Formula, Space group, Case, Functional, Remark, Result
amorphous indium zinc oxide with an atomic In:Zn ratio of 1:1, -, "In atom (bonded to 5 O; 2.51 Å from the defect) at interstitial H (charge +1; as a hydroxyl; nearest metals Zn at 2.4 Å, In at 2.5 Å, Zn at 2.6 Å, In at 2.7 Å and Zn at 2.7 Å)", LAK on r2SCAN geometries, "such values missed their lab check, which had only other elements; a learned potential made the glass; includes a lasting rearrangement of the glass", quadrupole coupling C_Q of ¹¹⁵In -150 MHz
a single Mo adatom on two layers of pseudomorphic Au on Ru(0001), -, -, r2SCAN+rVV10, not checked against measurements; the added element's arrangement is assumed, hopping diffusion barrier in the easiest direction 0.284 eV
NH₂(ads) on clean W(110), -, "adsorbed without dissociation, 0.88/nm²", r2SCAN+rVV10, "at best metastable, as a reacted form is lower in r2SCAN+rVV10", net Bader charge on the adsorbate -0.53 e; work function change on adsorption -0.39 eV; magnitude of the adsorbate's Hirshfeld spin moment 0.00 μB
polar orthorhombic (Pca21) ZrO2 with Sm on 6.25% of the cation sites and compensating vacancies on 1.56% of the O sites, -, "stress-free, one quasi-random Zr30Sm2O63 cell, uniform polarization reversal with oxygen crossing the cation planes, through Pbcm", HSE06 on r2SCAN+rVV10 geometries, not checked against measurements, switching barrier 157.4 meV per formula unit
"Cu (110), bare", -, "tetrakis(dimethylamido)hafnium adsorbed on a full inhibitor layer of butanethiol (bound by BuSH → C4H9S* + ½ H2; 5.6 per nm²), surface cell area 1.08 nm²", rev-vdW-DF2//r2SCAN+rVV10, not checked against measurements, molecular adsorption energy (negative if bound) -0.47 eV
indium-doped SiGe (F-43m) with a dopant concentration of 2.2×10²⁰ atoms/cm³ (0.926% of the silicon replaced), -, "ordered alloy supercell, periodic charge-neutral doping, pristine r2SCAN lattice constants, SOC not included", LAK on r2SCAN geometries, not checked against measurements, number of free holes per dopant 1
rutile TaO₂, P4₂/mnm, at the r2SCAN equilibrium geometry, r2SCAN + Boltzmann transport with a constant mean free path, this method missed its lab check; the lattice has imaginary phonons at 295 K in one or more functionals; so anisotropic that a polycrystal's value can lie far from the mean, ordinary weak-field Hall coefficient at 295 K (negative if electron-like) (field along a) -2.35 ×10⁻¹⁰ m³/C; ordinary weak-field Hall coefficient at 295 K (negative if electron-like) (field along c) -3.42 ×10⁻¹⁰ m³/C; ordinary weak-field Hall coefficient at 295 K (negative if electron-like) (averaged over directions) -2.70 ×10⁻¹⁰ m³/C
single Sr atom on freestanding pristine monolayer WS₂ in the 1H phase, -, -, r2SCAN+rVV10, not checked against measurements; assumes that the spin changes freely, barrier to pass through the sheet from where it lands 8.24 eV
hydroxylated anatase TiO₂(001) with 4.7 terminal OH/nm², -, "reaction O-H* + SiCl4 → O-SiCl3* + HCl (first ligand exchange), 1.28 nm² supercell", HSE06-D3(BJ)//r2SCAN+rVV10, not checked against measurements; a more strongly bound state lies off this path, adsorption energy before reaction (negative if bound) -0.65 eV
polar orthorhombic (Pca21) Hf0.5Zr0.5O2 with Gd on 12.5% of the cation sites and compensating vacancies on 3.12% of the O sites, -, "(001) film at +2% biaxial strain, one quasi-random Hf14Zr14Gd4O62 cell, single domain, axis 1 the long one and 3 along the polarization as counted from fluorite", r2SCAN+rVV10, not checked against measurements, "piezoelectric constant d33,f of a clamped film (along its normal) -5.15 pm/V"
Mo adatom bearing a cyclic C(CHCH₃)CHCHCHCHCH ligand on Mo(321), -, -, rev-vdW-DF2, -, shortest bond from adsorbate Mo to surface Mo 2.55 Å; shortest bond from adsorbate C to surface Mo 2.31 Å; longest C-C bond length within the adsorbate 1.53 Å; longest Mo-C bond length within the adsorbate 2.38 Å
added Rb atom in a-SiN:H (H content 20 at.%), -, Fermi level at the middle of the band gap, PBEsol on r2SCAN geometries, not checked against measurements; the glass is a bond-switching model; the guest binds to a flaw of the glass in some cells, most stable charge state 1 e